{"formula": "hexagonal GaN", "case": "Hᵢ, charge 0, spin 1/2, about C3v symmetry, nucleus: Ga with 4 N at 1.94 to 1.95 Å, 4.06 Å from the atom with the most spin, mean of 3 alike", "xc": "PBEsol on HSE06 geometries", "remark": "this charge is never the stable one", "e²qQ/h for ⁶⁹Ga [MHz]": 2.41, "integrated spin magnetization in the atom's Voronoi volume [electrons]": 0.015}